First-principles data

4H-silicon carbide, point defect Ni<sub>i</sub>, 4H polytype, charge +1, spin 1/2, about Cs symmetry, nucleus: C with 4 Si at 1.85 to 2.06 Å and 1 Ni at 1.90 Å, 1.9 Å from the atom with the most spin
functional: HSE06 hybrid DFT
¹³C hyperfine A-tensor eigenvalue closest to zero: 2.55 MHz
¹³C hyperfine tensor eigenvalue with the second-largest absolute value: -2.66 MHz
largest-magnitude principal component of the carbon-13 HFC tensor: 43.9 MHz
core-polarization contribution to the ¹³C isotropic hyperfine coupling constant: -17.9 MHz

C (Fd-3m), N on C's site next to a vacancy of C, charge -2, spin 1/2, about Cs symmetry, nucleus: C with 4 C at 1.48 to 1.55 Å, 1.48 Å from the atom with the most spin, mean of 2 alike
functional: HSE06 hybrid DFT
¹³C hyperfine A-tensor eigenvalue closest to zero: -13.9 MHz
¹³C hyperfine tensor eigenvalue with the second-largest absolute value: -16.4 MHz
largest-magnitude principal component of the carbon-13 HFC tensor: -16.8 MHz
core-polarization contribution to the ¹³C isotropic hyperfine coupling constant: 1.90 MHz